Calculated properties

We ran r2SCAN+rVV10 on the reaction [C2H3O2]* + Hf(MeCp)2Me2 → Me* + [C2H3O2]Hf(MeCp)2Me (Hf(MeCp)2Me2 = dimethylbis(methylcyclopentadienyl)hafnium) at a full inhibitor layer of acetic acid (bound by AcOH + OH* → C2H3O2* + H2O; 3.4 per nm²) on amorphous SiO2 with 4.1×10¹⁴ OH/cm² (1.45 nm² periodic slab model) (remark: an unconfirmed saddle; one patch of a glass that a learned potential made; the slab has a lower form) and found that its reacting Hf-O distance at the transition state is 2.35 Å, its reacting C-Si distance at the transition state is 1.87 Å, its reacting Hf-C distance at the transition state is 2.67 Å and its reacting O-Si distance at the transition state is 2.21 Å. When the reaction [C2H3O2]* + HfCp(OMe)3 → OMe* + [C2H3O2]Hf(C5H5)(OMe)2 (HfCp(OMe)3 = (cyclopentadienyl)trimethoxohafnium) at a full inhibitor layer of acetic acid (bound by AcOH + NH2* → C2H3O2* + NH3; 4.3 per nm²), less one molecule per cell, on amorphous Si3N4 with 4.3×10¹⁴ cm⁻² NH2 and 4.3×10¹⁴ cm⁻² NH (1.16 nm² periodic slab model) is calculated with r2SCAN+rVV10 (remark: one patch of a glass that a learned potential made; the slab has a lower form), the reacting Hf-O distance at the transition state (shorter of two) is 2.08 Å, the reacting Hf-O distance at the transition state (longer of two) is 2.65 Å, the reacting O-Si distance at the transition state (shorter of two) is 1.77 Å and the reacting O-Si distance at the transition state (longer of two) is 2.47 Å. When the reaction Hf(OiPr)4 → Hf(OiPr)3* + OiPr* (Hf(OiPr)4 = tetraisopropoxohafnium) at a full inhibitor layer of acetylacetone (enol) (bound by Hacac → C5H7O2* + ½ H2; 2.7 per nm²) on bare W(110) (1.48 nm² cell) is calculated with r2SCAN+rVV10 (remark: an unconfirmed saddle), the reacting Hf-O distance at the transition state is 2.78 Å, the reacting Hf-W distance at the transition state is 4.39 Å and the reacting O-W distance at the transition state is 2.47 Å. When the reaction HfCl4 → HfCl3* + Cl* at a full inhibitor layer of 3-hexyne (bound by hexyne + H* → C6H11*; 2.5 per nm²) on amorphous HfO2 with 6.7×10¹⁴ OH/cm² (1.19 nm² periodic slab model) is calculated with r2SCAN+rVV10 (remark: includes a rearrangement of the surface; one patch of a glass that a learned potential made), the reacting Hf-O distance at the transition state is 2.90 Å, the reacting Cl-Hf distance at the transition state (shorter of two) is 2.40 Å and the reacting Cl-Hf distance at the transition state (longer of two) is 3.72 Å.